Computed values

We ran LDA on monoclinic GeSi$_{2}$O$_{6}$ (space group C2) and found that its calculated band gap E$_{g}$ is 4.6 eV.